Calculated properties

With r2SCAN+rVV10, we obtain for AlFe19Si12 (Amm2) a density of states N(E) averaged over approximately E_F ± 0.4 eV of 0.625 states/eV per atom, a spin polarization near the Fermi level of -55.50 % and a highest spin moment of any atom of 2.315 μB.